{"formula": "non-crystalline InGaZnO₄", "case": "O atom (bonded to 2 Ga and 1 Zn; 3.28 Å from the defect) at an O vacancy (charge 0; the missing O was bonded to 1 In and 2 Ga; nearest metals Ga at 1.6 Å, Ga at 1.8 Å, In at 2.3 Å, Zn at 2.9 Å and Zn at 3.0 Å)", "xc": "r2SCAN meta-GGA", "remark": "not checked against measurements; a learned potential made the glass; with the core hole its sign may differ", "initial-state O 1s core-level shift (CLS) from the mean O binding energy in the defect-free film [eV]": 0.37, "initial-state chemical shift of the O 1s XPS binding energy from the same atom's defect-free value [eV]": 0.17}